First-principles data

According to PBEsol on HSE06 geometries, substitutional nitrogen on the oxygen site (NO) in wurtzite ZnO (space group P6₃mc) (charge +1, spin 1, about C1 symmetry, nucleus: Zn with 3 O at 1.92 Å and 1 N at 2.19 Å, 2.19 Å from the atom with the most spin, mean of 2 alike) (remark: this charge is never the stable one) has a C_Q(⁶⁷Zn) of 38.9 MHz and an integrated spin magnetization in the atom's Voronoi volume of 0.061 electrons.

At the r2SCAN on HSE06 geometries level, an interstitial fluorine atom (Fᵢ) in InGaZnO₄ (space group P2/m) (Ga and Zn ordered in rows, charge +2, spin 3/2, about Cs symmetry, nucleus: Zn with 5 O at 1.95 to 2.24 Å, 4.98 Å from the atom with the most spin, mean of 2 alike) shows a C_Q(⁶⁷Zn) of -5.92 MHz and an integrated spin magnetization in the atom's Voronoi volume of 0.016 electrons.